Calculated properties

[PBEsol at r2SCAN's lattice] wurtzite GaN, complex of a Mg dopant on a Ga site and a Si dopant on a Ga site (Mg_{Ga}–Si_{Ga}), charge 0, C1 symmetry, local vibrational mode: the 3rd highest of 9, mainly a stretch of N-Si (remark: may lie within the host's longitudinal optical band): harmonic vibrational frequency = 746 cm-1
[RPBE] diamond-cubic Ge (space group Fd-3m), Sb on Ge's site next to Si on Ge's site, at the measured lattice, charge +1, C3v symmetry, local vibrational mode: the 2nd highest of 2, mainly a stretch of Sb-Si: harmonic mode frequency ω (64-site supercell, Brillouin zone sampled at one point) = 361 cm-1